hydrogen interstitial defect in a-Ga-Zn-O, Ga/Zn = 1/5, charge state q = -1, hydroxyl with r(O–Zn) = 2.06, 2.07, 2.10 Å and r(H···O) = 2.11 Å to the next O by r2SCAN meta-GGA (remark: a learned potential made the glass; this method's wavenumbers just missed their lab check) → ω(O-H), harmonic stretch 3604 cm-1, r(O–H) 0.970 Å, Bader atomic charge of H 0.57 e
Pt in Fm-3m, in shear on (111) along [-1-12], other stresses relaxed by r2SCAN meta-GGA (remark: a lower, probably false magnetic state was set aside) → volumetric strain at a shear strain of 1.4% 0.0 %, volumetric strain at a shear strain of 3.5% 0.1 %
Li2Ta3N5 in C2/m, r2SCAN structure, axes b < c < a by LAK + Boltzmann transport with a constant mean free path (remark: not checked against measurements) → transverse ordinary magnetoresistance Δρ/ρ0 (three-axis mean, B × mean free path = 100 T·nm) 2.0 %, transverse ordinary magnetoresistance Δρ/ρ0 (three-axis mean, B × mean free path = 1000 T·nm) 51 %, three-axis-averaged longitudinal orbital magnetoresistance at Bλ = 100 T·nm 0.66 %, three-axis-averaged longitudinal orbital magnetoresistance at Bλ = 1000 T·nm 12 %
interstitial H at the Σ3 (111)[1-10] symmetric tilt grain boundary in CsCl-type RuAl, 1.62 solute atoms per nm² by r2SCAN + Landauer transport (remark: this method missed its lab check on pure metals' clean boundaries; may not be converged) → solute-induced increase in specific grain boundary resistance 0.060 fΩ m², RA product 1.56 fΩ m², mean electron reflectivity 68.4 %, specific Landauer conductance (per unit area) 0.4387 ×10¹⁵ S/m²